{"compound": "Ca3TeO6", "space_group": "R-3", "method": "r²SCAN", "E_ST (electron) [eV]": 0.71, "electron polaron level depth (E_CBM − ε_pol) [eV]": 2.20, "self-trapping energy E_ST of an electron polaron on a metal or metalloid atom [eV]": 0.71}
{"compound": "NaTaWO₆", "space_group": "Cc, #9", "method": "r²SCAN", "E_ST (electron) [eV]": 0.97, "electron polaron level depth (E_CBM − ε_pol) [eV]": 2.13, "self-trapping energy E_ST of an electron polaron on a metal or metalloid atom [eV]": 0.97}
{"compound": "Ca₂Bi₂O₇", "space_group": "C2/c, #15", "method": "r²SCAN", "remark": "no self-trapped carrier was found", "E_ST (electron) [eV]": 0.00}
{"compound": "NaLuW2O8", "space_group": "I-4", "method": "r²SCAN", "E_ST (electron) [eV]": 0.77, "electron polaron level depth (E_CBM − ε_pol) [eV]": 1.76, "energy level below the CBM of an electron self-trapped on W [eV]": 1.76}
{"compound": "YBi2O4I", "space_group": "P4/mmm", "method": "r2SCAN+rVV10", "remark": "no self-trapped carrier was found", "E_ST (electron) [eV]": 0.00}
{"compound": "Li2WO4", "space_group": "R-3", "method": "r²SCAN", "E_ST (electron) [eV]": 1.08, "electron polaron level depth (E_CBM − ε_pol) [eV]": 2.37, "energy level below the CBM of an electron self-trapped on W [eV]": 2.37}
{"compound": "barium metatitanate (BaTiO₃)", "space_group": "P1̄, #2", "method": "r²SCAN", "E_ST (electron) [eV]": 0.76, "electron polaron level depth (E_CBM − ε_pol) [eV]": 1.88, "energy level below the CBM of an electron self-trapped on Ti [eV]": 1.88}
{"compound": "K₃Bi₂(PO₄)₃", "space_group": "C2/c, #15", "method": "r²SCAN", "E_ST (electron) [eV]": 1.17, "electron polaron level depth (E_CBM − ε_pol) [eV]": 2.91, "self-trapping energy E_ST of an electron polaron on a metal or metalloid atom [eV]": 1.17}
{"compound": "V2O5", "space_group": "Fdd2", "method": "r²SCAN", "E_ST (electron) [eV]": 0.27, "electron polaron level depth (E_CBM − ε_pol) [eV]": 0.78, "energy level below the CBM of an electron self-trapped on V [eV]": 0.78}
{"compound": "Rb₄Hf₂B₇N₇F₁₂", "space_group": "P3, #143", "method": "r2SCAN+rVV10", "E_ST (electron) [eV]": 0.70, "electron polaron level depth (E_CBM − ε_pol) [eV]": 2.56}
{"compound": "AgPb₂Nb₃O₁₀", "space_group": "P3m1, #156", "method": "r²SCAN", "E_ST (electron) [eV]": 0.13, "electron polaron level depth (E_CBM − ε_pol) [eV]": 0.55}
{"compound": "Zn₁₀Ti₁₉O₄₈", "space_group": "P1, #1", "method": "r²SCAN", "E_ST (electron) [eV]": 0.48, "electron polaron level depth (E_CBM − ε_pol) [eV]": 1.20, "energy level below the CBM of an electron self-trapped on Ti [eV]": 1.20}
{"compound": "BiSbF₇", "space_group": "P1, #1", "method": "r2SCAN+rVV10", "E_ST (electron) [eV]": 1.94, "electron polaron level depth (E_CBM − ε_pol) [eV]": 3.84, "self-trapping energy E_ST of an electron polaron on a metal or metalloid atom [eV]": 1.94}
{"compound": "BiTeOF7", "space_group": "P-1", "method": "r2SCAN+rVV10", "E_ST (electron) [eV]": 1.50, "electron polaron level depth (E_CBM − ε_pol) [eV]": 3.15, "self-trapping energy E_ST of an electron polaron on a metal or metalloid atom [eV]": 1.50}
{"compound": "tantalum orthoborate (TaBO₄)", "space_group": "I4₁/amd, #141", "method": "r²SCAN", "E_ST (electron) [eV]": 0.31, "electron polaron level depth (E_CBM − ε_pol) [eV]": 0.85}
{"compound": "Hf₂TiO₆", "space_group": "P2₁/c, #14", "method": "r²SCAN", "E_ST (electron) [eV]": 0.83, "electron polaron level depth (E_CBM − ε_pol) [eV]": 1.65, "self-trapping energy E_ST of an electron polaron on a metal or metalloid atom [eV]": 0.83}